Ca3Ag2In9 [Immm]; DFT-r2SCAN; interband ε2 (3 eV): 14; interband ε2 (5 eV): 4.1
monoclinic vanadium tetraphosphide (VP4) [C2/c]; DFT-r2SCAN; elastic constant (C46): 11.5 GPa